crystal; symmetry; theory; density [g cm⁻³]; mean NN distance [Å]; lattice parameter a [Å]; lattice constant c [Å]; average distance from the W site to its 6 nearest neighbors [Å]
Mo2WCrC2N2; P-3m1; DFT (r2SCAN); 10.21; 2.128; 2.842; 22.32; 2.150